Computed values

With r2SCAN meta-GGA, we obtain for the complex formed by F on the C site and P on the C site (F<sub>C</sub>–P<sub>C</sub>) in 4H-SiC (polytype 4H, defect charge +2, C position with 4-fold Si coordination at 1.89 Å) (remark: such values missed their lab check) a C 1s ΔBE (initial state, defective minus perfect crystal, 2-atom average at 2.5 Å from the defect center) of 0.85 eV, a C 1s XPS binding energy shift from the pristine host (initial-state approximation, one atom 3.1 Å away from the defect center) of 0.73 eV, a C 1s ΔBE (initial state, defective minus perfect crystal, 2-atom average at 3.4 Å from the defect center) of 1.19 eV, a C 1s XPS binding energy shift from the pristine host (initial-state approximation, one atom 3.8 Å away from the defect center) of 0.73 eV, a C 1s XPS binding energy shift from the pristine host (initial-state approximation, one atom 3.9 Å away from the defect center) of 0.69 eV and a C 1s XPS binding energy shift from the pristine host (initial-state approximation, one atom 4.4 Å away from the defect center) of 1.03 eV.